When tetragonal rutile stannic oxide (under +3.6% shear between [001] and [110]) is calculated with DFT (PBEsol), the softest optical mode frequency at q = 0 (negative if unstable) is 103.4 cm^-1.
When Al2In2PAsSb2 [Cm] is calculated with hybrid DFT (HSE06), the softest optical mode frequency at q = 0 (negative if unstable) is 41.30 cm^-1.
We ran SOGGA11 on Na2RhO2F [P-3m1, no. 164] and found that its softest optical mode frequency at q = 0 (negative if unstable) is 104.9 cm^-1, its average ε∞ is 4.564, its long-wavelength refractive index n∞ averaged over polarisation directions is 2.136 and its Δn (ne − no) is -0.834.
When MgLu2SnO6 [R-3] (on the lattice of MgLa2SnO6) is calculated with DFT (LDA), the softest optical mode frequency at q = 0 (negative if unstable) is 119.0 cm^-1, the average ε∞ is 4.178, the long-wavelength refractive index n∞ averaged over polarisation directions is 2.044 and the Δn (ne − no) is -0.038.
When alpha-AgGaO2 [R-3m] (+2% uniaxial strain along [11-20], other dimensions held) is calculated with DFT (PBEsol), the softest optical mode frequency at q = 0 (negative if unstable) is 85.20 cm^-1.
When WZ indium(III) phosphide (ε = +1.5% along [1-100], all other strain components zero) is calculated with DFT (PBEsol), the softest optical mode frequency at q = 0 (negative if unstable) is 53.18 cm^-1.
We ran DFT (LDA) on AgLaF4 [P4/mmm] and found that its softest optical mode frequency at q = 0 (negative if unstable) is 80.35 cm^-1.
When Ca3PdAg2 [P4/mmm, no. 123] is calculated with DFT (PBEsol), the softest optical mode frequency at q = 0 (negative if unstable) is 60.62 cm^-1, the phonon resistivity ρph perpendicular to c at T = 300 K is 11.65 micro-ohm cm, the phonon-induced electrical resistivity in the c direction at 300 K is 12.85 micro-ohm cm, the electron-phonon coupling constant λ is 0.294 and the 300 K electron mean free path is 11.35 nm.
When Cd2Hg2ZnS5 [I-4m2, no. 119] (under biaxial strain of -1.5% in the (001) plane, other dimensions fixed) is calculated with DFT (PBEsol), the softest optical mode frequency at q = 0 (negative if unstable) is 24.20 cm^-1.
We ran PET-MAD-S 1.6+D3(BJ) (machine-learned potential) on ZnAl2Se4 (zinc aluminum selenide) [I-42m, no. 121] (under biaxial strain of +2% in the (110) plane, other dimensions fixed) and found that its softest optical mode frequency at q = 0 (negative if unstable) is 91.94 cm^-1.
When Zr2AuGa [I4/mmm, no. 139] is calculated with PET-OMat-S (machine-learned potential), the softest optical mode frequency at q = 0 (negative if unstable) is 85.66 cm^-1.
When Ca2La4CoNi3 [Cm, no. 8] ((001) biaxial strain, ε = +1%) is calculated with PET-OMat-S (machine-learned potential), the softest optical mode frequency at q = 0 (negative if unstable) is 51.26 cm^-1.
When Ba3La [P4/mmm, no. 123] is calculated with DFT (PBEsol), the softest optical mode frequency at q = 0 (negative if unstable) is 38.78 cm^-1.
We ran PET-MAD-S 1.6 (machine-learned potential) on Rb2ZrI6 [Fm-3m, no. 225] and found that its softest optical mode frequency at q = 0 (negative if unstable) is -37.98 cm^-1.
When BaSrZnP2 [Cmc21, no. 36] is calculated with PET-OMat-S (machine-learned potential), the softest optical mode frequency at q = 0 (negative if unstable) is 56.55 cm^-1, the directionally averaged lattice thermal conductivity κL at 300 K is 1.029 W/m·K and the mean phonon thermal conductivity κph at 300 K, excluding phonon-isotope scattering is 1.032 W/m·K.
When RhNi7 [Fm-3m, no. 225] is calculated with PET-OMat-S (machine-learned potential), the softest optical mode frequency at q = 0 (negative if unstable) is 120.2 cm^-1.
We ran DFT (r2SCAN) on BaMg2N2 [P-3m1] and found that its softest optical mode frequency at q = 0 (negative if unstable) is 83.05 cm^-1, its directionally averaged lattice thermal conductivity κL at 300 K is 5.667 W/m·K, its 300 K lattice thermal conductivity (LTC) transverse to the c axis is 6.646 W/m·K, its κph ∥ c at 300 K is 3.709 W/m·K and its mean phonon thermal conductivity κph at 300 K, excluding phonon-isotope scattering is 5.732 W/m·K.
When BaSrO4 [Cmmm] (-1% biaxial strain in the (100) plane) is calculated with r²SCAN+D4, the softest optical mode frequency at q = 0 (negative if unstable) is -100.7 cm^-1, the average ε∞ is 3.267 and the long-wavelength refractive index n∞ averaged over polarisation directions is 1.808.
We ran PET-OMat-S (machine-learned potential) on BaCu3O4 [Cmmm, no. 65] and found that its softest optical mode frequency at q = 0 (negative if unstable) is 99.87 cm^-1.
When IrPdCuGa [F-43m, no. 216] (under an applied pressure of 5 GPa) is calculated with optB88-vdW, the softest optical mode frequency at q = 0 (negative if unstable) is 145.6 cm^-1.
When Ti6InGa [P-6m2, no. 187] is calculated with MACE-MPA-0 (machine-learned potential), the softest optical mode frequency at q = 0 (negative if unstable) is 96.26 cm^-1.
When scheelite lutetium niobate [I41/a, no. 88] (under biaxial strain of +1% in the (001) plane, other dimensions fixed) is calculated with DFT (r2SCAN), the softest optical mode frequency at q = 0 (negative if unstable) is 108.7 cm^-1, the average ε∞ is 4.548, the long-wavelength refractive index n∞ averaged over polarisation directions is 2.133 and the Δn (ne − no) is -0.085.
We ran DFT (r2SCAN) on Sr2AuAs [Fm-3m, no. 225] and found that its softest optical mode frequency at q = 0 (negative if unstable) is 63.96 cm^-1, its directionally averaged lattice thermal conductivity κL at 300 K is 1.356 W/m·K and its mean phonon thermal conductivity κph at 300 K, excluding phonon-isotope scattering is 1.357 W/m·K.
We ran DFT (PBEsol) on Cs2MoF5 [P4/mmm, no. 123] ((001) biaxial strain, ε = +0.75%) (remark: not the ground state) and found that its softest optical mode frequency at q = 0 (negative if unstable) is 38.97 cm^-1.
We ran DFT (PBEsol) on alpha-zinc pyrovanadate [C2/c, no. 15] ((001) biaxial strain, ε = +3%) and found that its softest optical mode frequency at q = 0 (negative if unstable) is 77.24 cm^-1, its average ε∞ is 4.357 and its long-wavelength refractive index n∞ averaged over polarisation directions is 2.087.
We ran PET-OMat-S (machine-learned potential) on In2AlAs3 [C2221, no. 20] and found that its softest optical mode frequency at q = 0 (negative if unstable) is 50.56 cm^-1, its directionally averaged lattice thermal conductivity κL at 300 K is 12.19 W/m·K and its mean phonon thermal conductivity κph at 300 K, excluding phonon-isotope scattering is 12.20 W/m·K.
When Ag2ZnGeS2Se2 [Fmm2, no. 42] is calculated with DFT (LDA), the softest optical mode frequency at q = 0 (negative if unstable) is 39.19 cm^-1.
When In4NP3 [R3m, no. 160] is calculated with DFT (PBEsol), the softest optical mode frequency at q = 0 (negative if unstable) is 40.28 cm^-1.
We ran DFT (PBEsol) on YAg3Ge [P4mm] and found that its softest optical mode frequency at q = 0 (negative if unstable) is 86.03 cm^-1.
We ran DFT (r2SCAN) on Mg3N2 [P-3m1] and found that its softest optical mode frequency at q = 0 (negative if unstable) is 211.3 cm^-1.
When C49 HfSi2 [Cmcm] is calculated with HSE12, the softest optical mode frequency at q = 0 (negative if unstable) is 112.0 cm^-1.
We ran hybrid DFT (HSE06) on SrLaPd2P2 [P-3m1, no. 164] and found that its softest optical mode frequency at q = 0 (negative if unstable) is 84.37 cm^-1.